Simulation summary

crystal, space group, case, functional, remark, result
aqueous cleavage of the Si-O bond of SiF3-OB(OH)3⁻ (a cluster model of borosilicate glass) by F⁻, -, "associative attack at 1 molar etchant, with 3 more water molecules included explicitly", ωB97M-V/C-PCM//B3LYP-D4, this method missed its lab check; continuum solvation is poor at so high a charge, largest free energy barrier at 25 °C measured from the reactants or any preceding minimum 51.9 kJ mol⁻¹; log10(k_Eyring/s⁻¹) per bond at 25 °C with 1 mol/L etchant 3.7
bulk ZnO (P63mc) in which cadmium occupies 2.78% of the zinc positions (impurity density 1.2×10²¹ cm⁻³), -, "periodic neutral impurities, r2SCAN lattice of the undoped host, spin-orbit coupling neglected", LAK on r²SCAN geometries, not checked against measurements, "VBM shift upon doping, with host-core alignment 0.020 eV; Bloch spectral weight of the VB edge 97 %; Cd-projected weight of the valence-band edge 0.8 %; dopant-induced CB edge shift (host-core reference) -0.029 eV; CBM spectral weight 100 %; projection of the CBM state onto Cd 3.5 %"
hexagonal Pd₂Si, "P6̄2m, hexagonal", -, PBEsol + Boltzmann transport, the same calculation in r2SCAN missed its lab check, "phonon-limited electrical resistivity along a at 373 K 29.0 μΩ·cm; c-axis phonon-limited resistivity at 373 K 21.1 μΩ·cm; ρph,avg at 373 K (average over directions) 25.7 μΩ·cm"
wurtzite AlN, P63mc, interstitial Si, r²SCAN with HSE06 band edges, a lower state may be missing, lowest stable charge state q -2 e
melt-quenched amorphous InGaZnO₄ (quench rate 270 K/ps), -, "Zn atom (neighbours O at 1.87, 1.98, 2.04 and 2.31 Å; nearest metal Zn at 2.77 Å; 2.53 Å from the defect) at interstitial H (charge +1; as a hydroxyl; nearest metals Ga at 2.3 Å, Zn at 2.5 Å, Zn at 2.6 Å, Ga at 2.6 Å and Zn at 2.8 Å)", LAK ΔSCF on r²SCAN geometries, "not checked against measurements; a learned potential made the glass; includes a lasting rearrangement of the glass; without the cell's charged background, about 0.2 eV higher per unit of positive charge", ΔEB(Zn 2p) with respect to the pristine-film Zn average 0.50 eV
gas-phase HfCl₄⁺ production via e⁻ + HfCl₄(AsH₃) → HfCl₄⁺ + AsH₃ + 2e⁻, -, -, B2GP-PLYP-D3(BJ)//ωB97X-D3(BJ), not checked against measurements, thermochemical reaction threshold ΔE(0 K) 11.85 eV
"Ce-doped Pca21 HfO₂, 12.5% of cation sites, with (100)-layered dopants occupying adjacent cation planes in sequence", -, "no applied stress or strain, modeled with a Hf₂₈Ce₄O₆₄ cell", r²SCAN+rVV10, -, average volume per cation 34.08 Å^3; ⟨δ_polar⟩ of the anions from fluorite sites 0.282 Å
tetragonal YZnSn₂, "P4/nmm, tetragonal", r2SCAN lattice parameters and atomic positions, r²SCAN+SOC + Boltzmann transport with a constant mean free path, the same calculation in r2SCAN missed its lab check, apparent carrier concentration from the magnitude of the mean Hall coefficient at 295 K 2.02 ×10²² cm⁻³; Hall mobility μH at 295 K per nanometer of mean free path 1.88 cm² V⁻¹ s⁻¹
orthorhombic ordered Hf₀.₅Zr₀.₅O₂, "Cmmm, orthorhombic", Zr-site Sb (Sb_Zr), r2SCAN, -, antimony Bader net charge at a total defect charge of +1 3.10 e; antimony Bader net charge at a total defect charge of -1 2.09 e
single interstitial K atom in a-ZrO₂, -, "charge state q = +1, lowest-energy site per supercell, averaged over supercells", r2SCAN, a learned potential made the glass, Bader partial charge of potassium 0.80 e; net spin magnetization 0 μB
gaseous GeF4(NH3), -, name: amminetetrafluorogermanium, binary-encounter-Bethe (BEB) theory on Hartree-Fock orbitals with an ωB97M-V threshold, not checked against measurements, total electron ionization cross section at 15 eV 0.0806 Å²; total electron ionization cross section at 20 eV 0.818 Å²; total electron ionization cross section at 30 eV 3.57 Å²; total electron ionization cross section at 50 eV 6.67 Å²; total electron ionization cross section at 70 eV 8.01 Å²; total electron ionization cross section at 100 eV 8.63 Å²
"Hf(NMe2)4 adsorbed on bare CoSi2(111), ending in a Si-Co-Si trilayer", -, "coverage 0.91 per nm², intact", r²SCAN+rVV10, -, sum of the net atomic Bader charges over the adsorbate -0.68 e; change in surface work function due to the adsorbate -2.01 eV
Ru(101̄0) with one Ru atom 4.6 Å below the surface replaced by Pt, -, -, rev-vdW-DF2, -, Pt z-coordinate relative to the top atoms of the clean slab (positive towards vacuum) -4.59 Å; Pt displacement from the ideal lattice site 0.00 Å; Pt–Ru NN distance 2.67 Å; net charge on platinum (Bader partitioning) -0.49 e; largest atomic displacement in the host lattice 0.03 Å
gas-phase reaction Sc(acac)3 → Sc(CH3C(O)CHCO)(acac)2 + CH3, -, acac: acetylacetonate, ωB97M(2)//PBE0-D3(BJ), not checked against measurements, 298 K enthalpy of reaction 390.3 kJ mol⁻¹
gas-phase reaction BiH2(vinyl) → BiH2 + vinyl, -, -, ωB97M(2)//PBE0-D3(BJ), not checked against measurements, bond dissociation enthalpy at 298 K 239.5 kJ mol⁻¹
CsCl-type NiAl Σ75 (3 4̄ 0)/(2 1̄1 10) asymmetric grain boundary (52.2°) decorated with C interstitials, -, "108 sites prescreened with a machine-learned potential, this one at rank 35 from the most stable, 0.81 solute atoms per square nanometre", PBEsol, not checked against measurements; may depend on the cell's size, solute segregation energy with respect to its preferred site in bulk NiAl (negative = favourable) -1.20 eV